Within r2SCAN, the (111) surface plane of TiW3 (space group #225) (top layer a half-occupied layer of Ti, then W) is found to have an electron work function of 3.79 eV.
The (10-10) surface plane of LuAgPb (space group #189) (top layer a half-occupied layer of Ag, then Pb) was studied in r2SCAN, where its electron work function equals 4.18 eV.
The (001) surface of La2PtCuSn4 (space group Amm2) (ending in half a plane of Sn over La) was studied in r2SCAN, where its electron work function equals 4.09 eV.
The (011) surface plane of LaCo5 (space group #74) (top layer a half-occupied layer of La, then 2 Co) was studied in r2SCAN, where its electron work function equals 2.81 eV.